compound, symmetry, functional, result, measured
barium gold iodide BaAuI₃, No. 129, DFT-HSE06, calculated minimum direct band gap 3.57 eV; crystallographic density D_x 4.98 g/cm^3; energy relative to the most stable decomposition products 46 meV/atom, -
BaPoTeO₆, No. 188, DFT-r2SCAN, ε_∞ (r2SCAN) 3.81, -
Ca₄AlAsS₄, No. 156, DFT-r2SCAN, total magnetic moment per atom 0.00 μB per atom, -
manganese bismuth antimonide Mn₂BiSb, No. 187, PBE with spin-orbit coupling in second variation, MAE per unit volume K (PBE) 0.33 MJ/m³; PBE magnetic anisotropy energy (MAE) per magnetic atom 0.096 meV; PBE orbital magnetic moment of the most magnetic atom 0.063 μ_B, -
tungsten manganese cobalt germanide WMn₂Co₄Ge, No. 141, DFT-r2SCAN, total magnetic moment per atom 1.50 μB per atom, -
Li11Be2N5, R3m, DFT-HSE06, calculated band gap 2.48 eV, -
NaIO₃, No. 62, r2SCAN+rVV10, crystallographic density D_x 4.60 g/cm^3; energy relative to the most stable decomposition products -95 meV/atom; atomisation energy per atom 3.24 eV atom⁻¹, density = 4.4 g/cm³ (orthorhombic)
CdAlGeN₃, No. 4, HSEsol, V/N 11.8 Å^3/atom, -
Sr3GeH2, Cmcm, r2SCANh, calculated band gap 0.99 eV, -
EuCuSF, No. 129, DFT-r2SCAN, shear modulus G 37 GPa; E-modulus 97 GPa, -
trigonal K₂GeF₆, -, DFT-HSE06, calculated minimum direct band gap 8.65 eV; crystallographic density D_x 3.32 g/cm^3; energy relative to the most stable decomposition products -57 meV/atom, density = 3.32 g/cm³
thorium cobalt boride ThCoB₄, No. 65, DFT-r2SCAN, crystallographic density D_x 8.73 g/cm^3; atomisation energy per atom 6.41 eV atom⁻¹; N(E_F) 0.16 per eV per atom, -